At the r²SCAN ΔSCF on r²SCAN+rVV10 geometries level, a C atom (bonded to 3 H and N; one of 6 alike) of intact adsorbed SiH(NMe2)3 on clean NiSi(010) surface (indexed in Pnma with b as the shortest axis) (surface concentration Γ = 0.89 nm⁻²) (remark: its lab check passed, but had no case like this; the thin slab distorts; the surface is metastable, as it has a lower form; at best metastable, as a reacted form is lower; the hole is probably overscreened in this small cell; a charge-transfer final state, so the main line may lie higher) shows a C 1s binding energy (referenced to the Fermi level, calibrated to one measured line) of 286.69 eV.
At the ωB97X-D3(BJ) level, gaseous B(PH3)⁻ (triplet, anion of: (phosphine)boron) shows a Hirshfeld charge q(B) of -0.75 e, a phosphine ligand charge (Hirshfeld) of -0.25 e, a Hirshfeld spin density on B of 1.16 and an integrated Hirshfeld spin density on the phosphine ligand of 0.84.
According to r²SCAN on HSE06 geometries, Cu on C's site in C (Fd-3m) (charge -1, spin 1, about C2v symmetry, nucleus: Cu with 8 C at 1.76 to 2.49 Å, part of the defect and with the most spin) (remark: transition-metal guests' couplings missed their lab check; much of the isotropic part may be the PAW potential's error; the orbital term is left out, and may be large) has a copper-63 isotropic hyperfine parameter of -101 MHz.
At the r²SCAN level, an O atom (bonded to 3 In and 1 Zn; 2.53 Å from the defect) at interstitial H (charge +1; as a hydroxyl; nearest metals Zn at 2.4 Å, In at 2.5 Å, In at 2.6 Å, In at 2.7 Å and In at 2.7 Å) in amorphous In-Ga-Zn oxide (In:Ga:Zn = 4:1:1) (remark: such values missed their lab check; a learned potential made the glass) shows a NQCC C_Q for ¹⁷O of 3.94 MHz and a quadrupolar asymmetry parameter ηQ of 0.23.
According to scalar-relativistic r²SCAN, an isolated pair of neutral Cu and Sr atoms (lowest electronic state found, relative to the separate atoms) (remark: not checked against measurements) has an interaction energy at a separation of 2 Å of 0.323 eV, an interaction energy at a separation of 2.2 Å of -0.850 eV and an interaction energy at a separation of 2.4 Å of -1.442 eV.
At the CCSD(T)//ωB97X-D3(BJ) level, the removal of one hydrogen atom from an isolated InH3(PH3) molecule to leave InH2(PH3) (remark: not checked against measurements) shows a D_0 of 3.10 eV.
According to GGA-PBEsol, the jump of one host Al atom into a neighboring Al vacancy in Al6Re (Cmcm) (2.74 Å jump with fractional vector -0.36, 0, 0, from the 8g Al site to an equivalent one) (remark: not checked against measurements) has an activation barrier for the jump of 0.57 eV.
According to r²SCAN+rVV10, the reaction SiH2Cl2(g) → SiH2Cl* + Cl* (dissociative adsorption; SiH2Cl goes to the C atom and Cl to the Si atom) at the two atoms of one dimer (bare Si and bare C) on otherwise H-covered Si(001) with a (2×1) reconstruction (2.36 nm² surface cell) has a ZPE shift of the forward reaction barrier, from the adsorbed state of -0.01 eV, a ZPE correction to the apparent activation barrier, measured from the separated reactants of 0.01 eV, a change in zero-point energy on adsorption, before reaction of 0.02 eV and a zero-point vibrational contribution to the energy of reaction, with the separated reactants as the zero of energy and the product as the final state of 0.03 eV.
According to PBE0-D3(BJ)//ωB97X-D3(BJ), the gas-phase dissociative electron attachment e⁻ + BMe(NEtMe) → BMe + NEtMe⁻ (remark: not checked against measurements) has a thermochemical onset at 0 K of 3.81 eV.
At the r²SCAN level, an O atom (bonded to 3 Ga; 3.36 Å from the defect) at an O vacancy holding one H (charge -1; as H on metal; the missing O was bonded to 1 In and 2 Ga; nearest metals Ga at 1.5 Å, In at 1.6 Å, Ga at 2.3 Å, Ga at 3.3 Å and Zn at 3.6 Å) in a-InGaZnO (In:Ga:Zn = 1:4:1) (remark: such values missed their lab check; a learned potential made the glass; metals trap two of the electrons, and in HSE06 such forms are almost never as stable as charge +1) shows a NQCC C_Q for ¹⁷O of 5.43 MHz and a quadrupolar asymmetry parameter ηQ of 0.30.
At the LDA on r²SCAN+rVV10 geometries level, Si(Hf) substitutional point defect at the 180° domain wall with (010) wall plane in FE orthorhombic Pca2_1 HfO2 (tetragonal mode in phase across the wall, in-register polar layers, 0 charge state, defect position (0, 0, 0) in nonpolar parent cell units, one defect every 53 Å² of wall, non-crossing wall motion (O within its cation tetrahedron)) (remark: not checked against measurements) shows a DW migration barrier, defect-free, same wall area of 0.191 eV.
At the PBEsol on r²SCAN+rVV10 geometries level, a free-standing (110) film of 4 cation layers cut from tetragonal (P42/nmc) ZrO2 (indexed on a 3.6 × 3.6 × 5.2 Å cell, with 2 × (O replaced by 2 F) on each face per 26 Å² cell) (remark: not checked against measurements; the film left that phase as it relaxed, and what it became depends on the search; the bare film was held to its symmetry) shows a substitution energy per O replaced with 2 F, relative to the clean slab, with HF as reactant and H2O as by-product (negative if exothermic) of -2.839 eV.
At the PW6B95-D3(BJ)//ωB97X-D3(BJ) level, the gas-phase abstraction SiH3I + H → SiH3 + HI shows an enthalpy change from reactants to products at 298 K of 14.6 kJ/mol.
At the rev-vdW-DF2//r²SCAN+rVV10 level, H-covered Ni(110) at a coverage of 2.9 H atoms/nm², starting from the clean surface (0.68 nm² surface cell) (remark: its electronic state is in doubt; r2SCAN+rVV10 missed its lab check on level shifts) shows an electron work function of 4.81 eV and a Φ(modified) − Φ(unmodified) of 0.02 eV.
At the PBEsol ΔSCF on r²SCAN+rVV10 geometries level, a surface O atom (bonded to 2 Al, and to Hf of the adsorbate; accepting an H bond from O; level with the adsorbate-free surface's top heavy atom) beside the adsorbed product of the step O-H* + HfBr4 → O-HfBr3* + HBr on hydroxylated α-Al2O3 (0001) facet with bridge-bonded OH at a surface concentration of 15.3/nm² (surface concentration Γ = 0.73 nm⁻²) (remark: its lab check passed, but had no case like this; the product may have lower forms) shows an O 1s BE (vs. E_vac of the adsorbate-free surface, one-point calibration to experiment) of 534.26 eV and an O 1s core-level shift with respect to the substrate line of -0.08 eV.
At the ωB97X-D3(BJ) level, gaseous Mn(allyl) (name: (allyl)manganese) shows a distance from central Mn to ligand C of 2.305 Å.
According to r²SCAN+rVV10, a free-standing (001) film of 6 cation layers cut from polar orthorhombic (Pca21) HfO2 (polar axis c, with 1 × (O replaced by N on the positive face and O replaced by F on the negative face) per 26 Å² cell) (remark: not checked against measurements; rough, as the bare film leaves this phase) has an energy change from the bare film (per pair of charges put on the faces, taking up HF and NH3 and giving off H2O, negative if favorable) of 2.530 eV.
According to rev-vdW-DF2//r²SCAN+rVV10, Mo(CO)6 on a free-standing MoS2 monolayer (adsorbed without dissociation, 0.72/nm²) (remark: not checked against measurements) has an electronic adsorption energy ΔE_ads, exothermic negative of -0.33 eV.
At the r²SCAN level, an O atom (bonded to 1 Nb at 1.94 Å and 2 Hf at 2.05 to 2.24 Å; bonded to the added Nb; 4.3 Å into the monoclinic HfO2(010) from the electrode's outer plane) at Nb on Hf's site (2.9 Å into the monoclinic HfO2(010) from the electrode's outer plane) in a stack of TiN(001)/m-HfO2(010)/TiN(001) stack with 3.7 extra O atoms per nm² (remark: one small model of the interface) shows a Bader charge on O in the ground state of -1.27 e and a number of electrons gained by the core-ionized atom in bands within ~1 eV of EF of 0.01.
At the r²SCAN-D4//ωB97X-D3(BJ) level, the gas-phase dissociation MoOS2 → MoOS + S (remark: not checked against measurements) shows a D_0 of 4.37 eV.
At the r²SCAN+rVV10//rev-vdW-DF2 level, Mo(C2H4)F5* dissociation into MoF5* and C2H4* on Mo(110) (remark: this method puts whole depositions too far uphill) shows a reaction energy with each species adsorbed separately of -1.48 eV.
According to LAK, interstitial H in the stack Mo(110)/amorphous Al2O3/Mo(110), with 6.2 additional O/nm² (interface 1, 1.1 Å from the electrode's surface plane, 8.9×10¹³ /cm²) (remark: one site in one model; not checked against measurements) has a formation energy with the electron reservoir at the electrode Fermi level and H2 molecules as the atomic reservoir of -0.54 eV.
According to ωB97M-V//ωB97X-D3(BJ), the exit-channel complex of the gas-phase WF6 + Al(CH3)2Cl → WClF5 + Al(CH3)2F ligand exchange (singlet state) (remark: not checked against measurements) has a 298 K enthalpy referenced to the isolated reactants of -35.8 kJ/mol.
At the HSE level, a N3≡Ga• dangling bond near the SiO2/GaN polar-face interfaces (0.6 Å deep in GaN, interface 1, Ga-face (0001) GaN/SiO2) (remark: one site in one model) shows a net spin polarization N↑ − N↓ in charge state -1 of 0.00 Bohr magnetons, a nearest-neighbor distance of the Ga atom, to N, charge state -1 of 2.124 Å and an IAO charge on the gallium atom (q = -1) of 0.32 e.
According to HISS, antisite N on the Al sublattice in wurtzite aluminum nitride (μ_tot(q = -1) = 1 μB, μ_tot(q = -2) = 2 μB) (remark: one vibration describes it poorly; from an extrapolated curve; such values missed their lab check) has a SHR in charge state -2, from the geometry of charge state -1 of 130.
According to BEEF-vdW on rescaled rev-vdW-DF2 geometries, W substituting for one Al atom at a depth of 1.1 Å in Al-terminated Al3Ta(110) (remark: the same calculation in rev-vdW-DF2 missed its lab check on pure metals) has an E_f(W_Al) with respect to solid W and Al of 1.35 eV and an E_segr from a like site at 4.0 Å depth to this site (negative if exothermic) of -0.26 eV.
At the ωB97X-D3(BJ) level, gaseous IrCp(py)⁺ (doublet, rearranged, cation of: (cyclopentadienyl)(pyridine)iridium) shows a minimum Ir-C distance of 2.176 Å and an internuclear separation R(Ir–N) of 2.740 Å.
According to PBEsol with spin–orbit coupling + Boltzmann transport, Si-adsorbed fcc Ir(111), 1 Si atom per simulation cell (102 Å² surface supercell) (remark: the same calculation in r2SCAN missed its lab check) has a diffuse scattering fraction 1 - p (0 for specular scattering) of 0.664, a surface-scattering contribution to the resistivity–thickness product per surface, thick-film limit of 4.14 μΩ cm nm, a diffuse scattering cross section per defect of 17.4 Å² and a ρt (defective) − ρt (clean), scaled to an areal defect density of 1 nm⁻² of 1.08 μΩ cm nm.
At the transition-state theory on optB88-vdW//r²SCAN+rVV10 level, aniline adsorbed on (101)-oriented α-cristobalite SiO2 with surface Si–H species at an areal density of 4.9 nm⁻² (supercell area 1.63 nm², p_gas = 10 Pa) (remark: not checked against measurements) shows a log₁₀ of the equilibrium fractional surface coverage of the undissociated molecule at 250 °C, reactions excluded of -7.7.
According to PBE0-D3(BJ)//ωB97X-D3(BJ), the gas-phase dissociative ionization e⁻ + GaCl2I → GaCl2⁺ + I + 2 e⁻ (remark: not checked against measurements) has a thermochemical onset at 0 K of 11.07 eV.
According to r²SCAN+rVV10, wurtzite AlN co-doped with B (16.7% of cation sites) and Y (16.7% of cation sites) (0 GPa, Al32B8Y8N48 quasirandom supercell, single configuration) has a V per cation of 21.83 Å³, a c/a of 1.513 and an average internal cell parameter u, in units of c of 0.3859.
According to PBE0-D3(BJ)//ωB97X-D3(BJ), the gas-phase dissociation HfCl(OMe)2 → Hf(OMe)2 + Cl (remark: not checked against measurements) has a D_0 of 5.22 eV.